Calculations on an H atom (neighbours In at 1.79 Å (which has 4 O); nearest O at 2.79 and 2.79 Å) at interstitial H (charge -1; as H on metal; nearest metals In at 1.8 Å, In at 2.8 Å, Ga at 3.0 Å, Zn at 3.2 Å and In at 3.3 Å) in amorphous InGaZnO4 of low density (5.24 g/cm³) with HSE06 on r²SCAN geometries (remark: such values missed their lab check, which had only other elements; a learned potential made the glass; usually not the lowest form at this charge; includes a lasting rearrangement of the glass) yield a ²H quadrupole coupling C_Q (eQV_zz/h) of 0.047 MHz and a quadrupole asymmetry parameter η of 0.16.